Computed values

Compound  System  Method  Remark  Result
hydroxylated β-Ga2O3(010), with 5.8 terminal OH and 5.8 bridging OH per nm²  C atom (in C2H6Al; bonded to 3 H and Al; C-Al 2.00 Å) of the adsorbed product of the step O-H* + AlMe3 → O-AlMe2* + CH4, coverage 0.73 per nm²  r²SCAN+rVV10  the product may have lower forms  bond length d(C-H) 1.10 Å; vertical distance above the highest heavy atom of the adsorbate-free surface 1.5 Å
[Zn(C6H6NO6)(H2O)2]⁻(aq)  distorted octahedral, singlet, ligand bound by 1 amine N and 3 carboxyl O; ligand, in any protonation state: nitrilotriacetate  ωB97M-V/SMD//B3LYP-D4 with no outer waters  -  Zn–O(carboxy) WBI 0.12; Wiberg index of the zinc–amine nitrogen bond 0.10; smallest Wiberg bond order among the Zn–OH2 bonds 0.09; highest WBI among the Zn–H2O bonds 0.11
vacuum-separated Hf0.5Zr0.5O2 (111) slab containing 6 cation planes and constructed from the non-centrosymmetric orthorhombic structure (space group Pca2_1)  polar axis c, Hf and Zr in alternate planes, 1×2 cell, with 2 × (OH⁻ added on the positive face and H⁺ added on the negative face), doped with 1 Si for Hf per 91 Å² cell, dopants in the middle layers  one-shot HSE06 on r²SCAN+rVV10 orbitals and geometries  not checked against measurements  solution energy with α-cristobalite consumed and monoclinic HfO2 released 2.499 eV per Si
amorphous indium gallium zinc oxide with an atomic ratio of In:Ga:Zn = 5:1:6  In atom (bonded to 6 O; 3.80 Å from the defect) at an O vacancy with one H 3.3 Å away (charge -1; as H on metal; the missing O was bonded to 2 In and 2 Zn; the metals nearest to the vacant site are In at 1.6 Å, Zn at 1.8 Å, Zn at 2.0 Å, Zn at 2.3 Å and Zn at 3.6 Å)  LAK on r²SCAN geometries  such values missed their lab check, which had only other elements; a learned potential made the glass; it may ionize in a larger cell; metals trap two of the electrons, and in HSE06 such forms are almost never as stable as charge +1; the sign means little, as η is near 1  ¹¹⁵In NQCC (C_Q) 167 MHz